{"formula": "monoclinic Te2Se", "sg": "C2, #5", "xc": "rev-vdW-DF2", "volume [Å³ per atom]": 30}
{"formula": "monoclinic OsGe2", "sg": "C2/m, #12", "xc": "r2SCAN meta-GGA", "net moment [μB per atom]": 0.0}
{"formula": "RbCuSc2Se4", "sg": "Cmcm", "xc": "HSE06 hybrid DFT", "theoretical band gap [eV]": 1.5}
{"formula": "hexagonal ScMg6In3B8", "sg": "P-6m2, #187", "xc": "anisotropic Eliashberg theory in r2SCAN", "superconducting temperature by anisotropic Eliashberg theory in r2SCAN [K]": 29.1}
{"formula": "Mg2RuH6", "sg": "Fm-3m", "xc": "HSE06 hybrid DFT", "theoretical band gap [eV]": 4.5}
{"formula": "orthorhombic Ca3In2N4", "sg": "Pnnm, #58", "xc": "HSE06 hybrid DFT", "energy of formation [eV per atom]": -0.4}
{"formula": "orthorhombic LaRe4Si2", "sg": "Cmmm, #65", "xc": "r2SCAN meta-GGA", "net moment [μB per atom]": 0.0}
{"formula": "monoclinic Cs3Sb2I7Br2", "sg": "C2, #5", "xc": "r2SCAN meta-GGA", "density [g/cm³]": 4.31, "energy above competing phases [meV/atom]": 57, "cohesive energy [eV/atom]": 2.38}
{"formula": "La6YTh", "sg": "Fm-3m", "xc": "r2SCAN meta-GGA", "net moment [μB per atom]": 0.0}
{"formula": "hexagonal LuHg2", "sg": "P6/mmm, #191", "xc": "r2SCAN+rVV10", "energy of formation [eV per atom]": -0.4}
{"formula": "monoclinic CsMoO3F", "sg": "Cm, #8", "xc": "r2SCAN meta-GGA", "volume [Å³ per atom]": 17}
{"formula": "orthorhombic BiO(NO3)", "sg": "Aem2, #39", "xc": "vdW-DF-cx", "density [g/cm³]": 5.72, "energy above competing phases [meV/atom]": 32, "measured": "BiO(NO3) (phase not stated): density 4.93 g/cm³ (298 K)"}